[PBEsol] Q³ α-cristobalite SiO2(101) surface (4.9 SiOH nm⁻²), band of the bend of CH bonded to two C and Hf (mixed with the C-C stretch of CH bonded to two C and Hf; the 4th highest in wavenumber of 6 such; 4 modes per cell) at the reacting site before the step O-Hf(C5H5)2Cl* + H2O → O-Hf(C5H5)2(OH)* + HCl (earlier: HfCp2Cl2 binds at O-H and loses Cl as HCl), 1.6 nm² cell (remark: not checked against measurements; rough, from few k-points): integrated IR absorption intensity per cell, summed over both in-plane polarisations = 52 km/mol